Computed values

Compound, Symmetry, Theory, Bulk modulus [GPa]
BeHgSn2As4, I-4, PET-MAD-S 1.6 (machine-learned potential), 60
Ba5LiZn4, No. 123, GGA-PBEsol, 20
TiPtSi, P63mc, optPBE-vdW, 156
ScInC3N6, No. 8, PET-OMat-S (machine-learned potential), 58